Within r2SCAN with HSE06 band edges, a copper substitutional on titanium (Cu$_\text{Ti}$) in lead zirconate titanate 50/50 (Pb$_{2}$ZrTiO$_{6}$) [R3m, No. 160] (remark: less sure for a partly filled d or f shell; the host's gap is unsure; this method missed its lab check) is found to have a charge-state transition level (-/2-) referenced to the VBM of 1.48 eV, a charge-state transition level (-/2-) under the CBM of 2.40 eV, a charge-state transition level (2-/3-) referenced to the VBM of 2.55 eV and a charge-state transition level (2-/3-) under the CBM of 1.33 eV.